{"compound": "wurtzite ZnO with Cd on 8.33% of the cation sites", "system": "stress-free, one quasi-random Zn44Cd4O48 cell", "method": "r2SCAN+rVV10", "remark": "not checked against measurements", "longitudinal sound velocity v33^D [km/s]": 6.25}